According to rev-vdW-DF2, SiH<sub>3</sub>OC(CH<sub>3</sub>)(CHC(CH<sub>3</sub>)(O))* → acac* + SiH<sub>3</sub>* on Cu(111) (acac: acetylacetonate) (remark: this method missed its lab check; it probably has a faster way to split) has an E<sub>TS</sub> relative to the gas-phase reactant of -0.18 eV.

According to RPBE//rev-vdW-DF2, the reaction SiCl3N(CH3)2* → SiCl2N(CH3)2* + Cl* on Si-terminated IrSi(011) (axes b < a < c) has an E<sub>TS</sub> relative to the gas-phase reactant of 0.83 eV.

According to RPBE//rev-vdW-DF2, the reaction Ru(CH2CHCHCH2)(PhEt)* → Ru(CH2CHCHCH)(PhEt)* + H* on Ru(0001) precovered with 0.6 PhEt per nm² (1.59 nm² cell, PhEt: ethylbenzene) has an E<sub>TS</sub> relative to the gas-phase reactant of 0.82 eV.

According to RPBE//rev-vdW-DF2, Ta(CH<sub>3</sub>)<sub>3</sub>Cl<sub>2</sub>(ads) → Ta(CH<sub>3</sub>)<sub>2</sub>Cl<sub>2</sub>(ads) + CH<sub>3</sub>(ads) on TaSi<sub>2</sub>(10-12) with Si termination has an E<sub>TS</sub> relative to the gas-phase reactant of 1.19 eV.